When a Hg substitutional on Si in α-quartz silica (charge state -1, total spin 1/2, approximate point group C2) is calculated with HSE06 hybrid DFT, the net spin magnetization summed over all Hg sites is 0.23 electrons, the net spin magnetization summed over all O sites is 0.76 electrons and the net spin magnetization summed over all Si sites is 0.01 electrons.

When an O atom (bonded to 1 In, 1 Ga and 1 Zn; 2.82 Å from the defect) at interstitial H (charge +1; as a hydroxyl; nearest metals Zn at 2.4 Å, Zn at 2.4 Å, In at 2.5 Å, In at 2.6 Å and Ga at 2.7 Å) in amorphous In-Ga-Zn oxide (In:Ga:Zn = 2:1:2) is calculated with HSE06 on r2SCAN geometries (remark: such values missed their lab check; a learned potential made the glass), the ¹⁷O quadrupole coupling C_Q (eQV_zz/h) is 5.16 MHz.

We ran r2SCAN+rVV10 on a freestanding (-111)-oriented monoclinic Hf0.5Zr0.5O2 (P21/c) thin film with a thickness of 6 cation layers (Hf and Zr in alternate planes, bare, 2 In on Hf sites and 1 O vacancy per 44 Å² cell, dopants in the second cation layer) (remark: not checked against measurements; includes a move of the O vacancy to the surface) and found that its mean Δ bond vector, doped vs undoped, in cation layer 1 from the dopant-side face is 0.81 Å, its mean Δ bond vector, doped vs undoped, in cation layer 2 from the dopant-side face is 0.37 Å, its mean Δ bond vector, doped vs undoped, in cation layer 3 from the dopant-side face is 0.16 Å, its mean Δ bond vector, doped vs undoped, in cation layer 4 from the dopant-side face is 0.08 Å, its mean Δ bond vector, doped vs undoped, in cation layer 5 from the dopant-side face is 0.04 Å and its mean Δ bond vector, doped vs undoped, in cation layer 6 from the dopant-side face is 0.02 Å.

We ran HSE06 hybrid DFT on Cu on Y's site in cubic Y2O3 in Ia-3 (charge -1, spin 1/2, on the Y site with 6 O at a mean 2.28 Å, about C1 symmetry) and found that its net spin magnetization summed over all Cu sites is 0.74 electrons, its net spin magnetization summed over all O sites is 0.25 electrons and its net spin magnetization summed over all Y sites is 0.01 electrons.